Computed values

cadmium pyroniobate (Cd$_{2}$Nb$_{2}$O$_{7}$) (I$\bar{4}$2d, tetragonal) / HSEsol / theoretical bandgap: 3.56 eV